With r²SCAN ΔSCF on HSE06 geometries, we obtain for a Si atom (bonded to 3 C at 1.82 to 1.83 Å; 2.1 Å from the defect's centre; 6.1 Å into the 4H-SiC from the interface at the C face (000-1) of 4H-SiC) at a C vacancy (charge +2; 6.4 Å into the 4H-SiC from the interface at the Si face (0001) of 4H-SiC) in a stack of 4H-SiC/SiO2 heterostructure formed on the polar faces (remark: atoms' shifts narrowly missed their lab check; one small model of the interface; the frozen core made Si's shifts 12% too large in test molecules) a Si 2p CLS vs. the mean BE inside defect-free 4H-SiC of 1.07 eV.
Calculations on a Si atom (bonded to 4 Si at 2.34 to 2.36 Å; 3.8 Å from the defect's centre; 6.5 Å into the Si from the other interface) at a Si vacancy (charge -1; spin moment 1 μB; 8.6 Å into the Si from the interface) in a stack of SiO2 on (110)-oriented Si with HSE06 ΔSCF (remark: atoms' shifts narrowly missed their lab check; one small model of the interface; the mean of any spin-split line; the frozen core made Si's shifts 12% too large in test molecules) yield a Si 2p CLS vs. the same atom with the defect absent of -0.45 eV.